Computed values

* Ti4NiCu3 (P4mm): DFT (PBEsol) density of states N(E) averaged over approximately E_F ± 0.2 eV 0.608 states/eV per atom, G_H 70.31 GPa, polycrystalline Young's modulus (Hill) 182.8 GPa, C11 257.1 GPa, C12 73.39 GPa, C13 123.7 GPa
* ZrRuCoAl (F-43m): DFT (r2SCAN) ρ 7.951 g/cm3, ⟨d_NN⟩ 2.662 Å, lattice parameter along the a axis 6.148 Å, mean distance d_avg of the 8 nearest atoms from the Ru site 2.662 Å